First-principles data

According to LAK on r2SCAN geometries, a Zn atom (neighbours O at 1.92, 1.97, 1.97 and 2.12 Å; nearest metal Ga at 2.84 Å; 5.42 Å from the defect) at an O vacancy holding two H (charge +1; as H2; the missing O was bonded to 1 In, 1 Ga and 1 Zn; nearest metals In at 2.1 Å, Zn at 2.4 Å, Zn at 2.9 Å, Ga at 3.0 Å and Ga at 3.2 Å) in a-InGaZnO4 obtained at a quenching rate of 3 K ps⁻¹ (remark: not checked against measurements; a learned potential made the glass; it may ionize in a larger cell; the isotropic part lacks core polarization; this form is never the stable one in HSE06) has a ⁶⁷Zn Fermi contact coupling constant of 9.8 MHz, a ⁶⁷Zn hyperfine tensor eigenvalue closest to zero of 9.3 MHz, a principal ⁶⁷Zn hyperfine coupling constant of intermediate magnitude of 9.6 MHz and a largest-magnitude principal value of the ⁶⁷Zn hyperfine tensor of 10.6 MHz.